We ran r2SCAN+rVV10 on the (11-20) rhombohedral Ni3Ag3Sn2 surface (space group R-3m) (6.5 Å film) (remark: doubtful) and found that its average DOS within approximately ±0.2 eV of the Fermi level is 0.483 states/eV per atom.
We ran optB86b-vdW on tetragonal Ta3Ru4Al (space group P4/mmm) and found that its average DOS within approximately ±0.4 eV of the Fermi level is 0.591 states/eV per atom.
When a (11-20) film of Ti2SnN (about 8 Å thick (on the ordered crystal's own axes), with Ge for the outermost Sn) is calculated with hybrid DFT (HSE06) (remark: doubtful), the workfunction is 3.5 eV.
We ran DFT-PBEsol on monoclinic Mg2Zn4InGa3O12 (space group Pm) and found that its enthalpy of formation is -1.8 eV/atom.
When the V(O) (q = 0) defect (2-fold site) in orthorhombic CsPO3 (space group Pnma) (40-atom cell, from the pure elements) is calculated with r2SCAN+D3(BJ), the E_f is 4.2 eV.
We ran DFT (r2SCAN) on the V(Au) (q = 0) defect (next to 2 Ag, 3 Au and 7 Zn) in monoclinic Au5Ag2Zn5 (space group C2/m) (36-atom cell) and found that its average outward displacement of the defect's nearest neighbors is -0.085 Å and its greatest distance moved by any host atom is 0.355 Å.
When the Cl(O) defect in cubic Ba2CdPoO6 (space group Fm-3m) (1 in 24) is calculated with PBEsol+D3(BJ) (remark: doubtful: it includes the strain energy of another functional's geometry), the substitutional energy is 0.8 eV.
When a neutral H interstitial in Pd8AgZn2 (space group C2/m) (33-atom cell, from the pure elements) is calculated with hybrid DFT (HSE06) (remark: doubtful: it includes the strain energy of another functional's geometry), the E_f is -0.2 eV.
We ran SevenNet-0 (machine-learned potential) on tetragonal Ir5InGa4 (space group P4/mmm) and found that its Hill-averaged shear modulus GH is 21.17 GPa, its isotropic Young's modulus in the Voigt–Reuss–Hill (VRH) scheme is 61.29 GPa, its c11 is 211.6 GPa, its c12 is 180.5 GPa, its c13 is 187.4 GPa and its c33 is 237.4 GPa.
When the Lu(V) defect in B2 VRu (space group Pm-3m) (12.5% Lu) is calculated with MS0 (remark: doubtful), the near-EF spin polarization is 52.08 %, the net spin magnetization integrated over the cell is 5.468 Bohr magnetons and the max. atomic spin moment ms is 1.166 Bohr magnetons.
We ran DFT (r2SCAN) on the Ag(Ru) defect in cubic RuCoCuAl (space group F-43m) (1 in 8) and found that its average DOS within approximately ±0.4 eV of the Fermi level is 0.844 states/eV per atom, its near-EF spin polarization is -58.73 %, its net spin magnetization integrated over the cell is 13.74 Bohr magnetons and its max. atomic spin moment ms is 1.516 Bohr magnetons.
We ran DFT (r2SCAN) on the V(Si) (q = 0) defect in orthorhombic BaMgSi (space group Pnma) (24-atom cell, from the pure elements) and found that its E_f is 2.2 eV.